First-principles data

When the gas-phase dissociative ionization e⁻ + WCl5(C2H4) → WCl4(C2H4)⁺ + Cl + 2 e⁻ is calculated with ωB97M-V//ωB97X-D3(BJ) (remark: not checked against measurements), the thermochemical onset at 0 K is 10.54 eV.
When the gas-phase dissociative ionization e⁻ + Mo(MeCp)(CO)(NO) → Mo(CO)(NO) + MeCp⁺ + 2 e⁻ is calculated with ωB97M-V//ωB97X-D3(BJ) (remark: not checked against measurements; the double hybrid and the other functionals disagree; a ground state's spin is unsure), the thermochemical onset at 0 K is 12.56 eV.
We ran ωB97M-V//ωB97X-D3(BJ) on the gas-phase ion-pair formation e⁻ + PMe2 → PMe⁺ + CH3⁻ + e⁻ (remark: not checked against measurements) and found that its thermochemical onset at 0 K is 11.57 eV.
We ran PBE0-D3(BJ)//ωB97X-D3(BJ) on the fragmentation of an isolated Ta(NH2)4 molecule into Ta(NH2)3⁻ and NH2 upon electron attachment (remark: not checked against measurements) and found that its thermochemical onset at 0 K is 3.96 eV.
We ran B2GP-PLYP-D3(BJ)//ωB97X-D3(BJ) on the electron-attachment-induced fragmentation of vapor-phase C2H3 into CH2C⁻ and neutral H (parent molecule: vinyl radical) (remark: not checked against measurements) and found that its thermochemical onset at 0 K is 2.86 eV.
We ran B2GP-PLYP-D3(BJ)//ωB97X-D3(BJ) on the gas-phase dissociative electron attachment e⁻ + RuCpEt → RuEt⁻ + Cp (remark: not checked against measurements) and found that its thermochemical onset at 0 K is 3.98 eV.
When the gas-phase ion-pair dissociation e⁻ + SiFCl2Br → SiFClBr⁺ + Cl⁻ + e⁻ is calculated with PBE0-D3(BJ)//ωB97X-D3(BJ) (remark: not checked against measurements), the thermochemical onset at 0 K is 9.23 eV.
When the gas-phase dissociative ionization e⁻ + BCl3(NHMe2) → BCl2(NHMe2)⁺ + Cl + 2 e⁻ is calculated with PBE0-D3(BJ)//ωB97X-D3(BJ) (remark: not checked against measurements), the thermochemical onset at 0 K is 10.17 eV.